Simulation summary

Be2PbZnTe4 [P3m1]; r²SCAN; volume: 29 Å3/atom
Mg2BiSbO6 [R-3, rhombohedral]; HSE; volume: 13 Å3/atom